Computed values

tetragonal Mg<sub>2</sub>Al<sub>5</sub> in I4/mmm was studied in DFT-PBEsol, where its density of states within about 0.2 eV of the Fermi level equals 0.393 states/eV per atom.
AuGaO2 in P3m1 (on the lattice of AgGaO2) was studied in DFT-r2SCAN (remark: doubtful), where its density of states within about 0.2 eV of the Fermi level equals 0.242 states/eV per atom.
monoclinic CoCuGeSi in Pm (ε_[010] = +0.8%, uniaxial) was studied in DFT-PBEsol, where its density of states within about 0.2 eV of the Fermi level equals 0.349 states/eV per atom, its energy relative to the unstrained cell equals 0.316 meV/atom and its uniaxial stress, positive in tension equals 0.802 GPa.
trigonal TiSeS in P-3m1 was studied in GFN1-xTB (tight binding) (remark: doubtful: it relaxed to a cell whose proportions differ from the given one's by over 8%), where its density of states within about 0.2 eV of the Fermi level equals 0.608 states/eV per atom.
Within DFT-PBE, orthorhombic TiRu<sub>3</sub>Al<sub>6</sub> in Amm2 is found to have a density of states within about 0.2 eV of the Fermi level of 0.416 states/eV per atom.
Within revTPSS, hexagonal CoAg in P-6m2 is found to have a density of states within about 0.2 eV of the Fermi level of 0.652 states/eV per atom, a mean Fermi velocity of 4.790 10⁵ m/s, a spin polarisation near the Fermi level of -55.67 % and a largest spin moment on one atom of 1.836 μB.
RhCuAl4 in P4/mmm (at 2.5 GPa) was studied in WC, where its density of states within about 0.2 eV of the Fermi level equals 0.459 states/eV per atom.
cubic LiAg<sub>2</sub>Ge in Fm-3m was studied in DFT-PBEsol, where its density of states within about 0.2 eV of the Fermi level equals 0.243 states/eV per atom, its mean Fermi velocity equals 10.37 10⁵ m/s, its shear modulus (Hill average) equals 27.27 GPa, its Young's modulus (Hill average) equals 73.57 GPa, its elastic constant C11 equals 92.99 GPa and its elastic constant C12 equals 75.41 GPa.